Compound & Functional & Remark & Result \\
\hline
bilayer Na2Pt(OH)6 & r2SCAN+rVV10 & - & work of separation 0.560 J/m²; shear stiffness 163 GPa/nm; gap between the layers' outermost nuclei 0.874 Å \\
Mg(0001) (P6_3/mmc) on a RbTmO2(0001) (R-3m) substrate, fit 3 & r2SCAN+rVV10 & this method failed a lab check: work of separation & work of separation 0.238 J/m² \\
Fd-3m LaPt2(110) on Fm-3m TaN(100) & r2SCAN+rVV10 & - & work of separation 2.12 J/m²; shortest distance across 2.46 Å; contact potential 0.237 eV \\
Gd2BiO2(101) (I4/mmm)/La2SiO5(100) (P2_1/c) interface & r2SCAN+rVV10 with HSE06 band edges & this method failed a lab check: a barrier's change between two metals on one substrate; 4f levels left out & electron barrier 2.12 eV; hole barrier 4.12 eV \\
NbN(10-10) (P-6m2) on an YAlO3(100) (Pnma) substrate & r2SCAN+rVV10 & this method failed a lab check: work of separation & work of separation 1.28 J/m² \\
MgAg(111) (Pm-3m) on a Cu(111) (Fm-3m) substrate, fit 2 & r2SCAN+rVV10 & - & work of separation 2.35 J/m²; shortest distance across 2.50 Å; contact potential -1.03 eV \\
ZrTe3(001) (P2_1/m) on a TlBr(100) (Pm-3m) substrate & r2SCAN+rVV10 & this method failed a lab check: work of separation & work of separation 0.255 J/m² \\
Pd5B2(100) (C2/c) on a V2Se9(110) (C2/c) substrate & r2SCAN+rVV10 & - & shortest distance across 2.42 Å; interface dipole -0.732 eV \\
CoSb on amorphous HfO2 & r2SCAN & a learned potential made the glass & work function of the parted electrode 4.49 eV; unrelaxed work of separation 0.178 J/m² \\
CdSe(0001)A (P6_3mc) on a BaMg2P2(0001) (P-3m1) substrate & r2SCAN+rVV10 & - & shortest distance across 2.56 Å \\
AlAsO4(0001) (P3_121)/La2O3(0001) (P-3m1) & r2SCAN+rVV10 with HSE06 band edges & - & valence offset (film less substrate) -1.85 eV; conduction offset (film less substrate) -0.893 eV \\
SrZn2P2(10-11) (P-3m1) on a ZnO(10-10) (P6_3mc) substrate & r2SCAN+rVV10 & - & work of separation 1.13 J/m²; shortest distance across 2.00 Å; interface dipole -0.743 eV \\